DFT results

Within GFN1-xTB (tight binding), GeC (germanium carbide) (P6<sub>3</sub>/mmc, #194) (remark: doubtful: it relaxed to a cell whose proportions differ from the given one's by over 8%) is found to have a volume of 19.2 Å³ per atom.

Within LDA, a freestanding sheet of NbMoSe<sub>2</sub>Te<sub>2</sub> (+1.5% in-plane biaxial strain) (remark: doubtful) is found to have a work function of 5.15 eV.

Within PBE, a freestanding sheet of BP (boron phosphide) is found to have an ionization energy of 5.23 eV.

In2Ga4PAs5 (Pm) (+0.8% biaxial strain in the (001) plane) was studied in PET-MAD-S 1.6 (machine-learned potential), where its energy relative to the unstrained cell equals 1.356 meV/atom and its mean in-plane stress, positive in tension equals 1.094 GPa.